DFT results

With DD-r2SCANH with r2SCAN's spin-orbit coupling, we obtain for Cs2 Pd1 Se8 in #142 (on the r2SCAN+rVV10 structure) a theoretical band gap of 2.36 eV.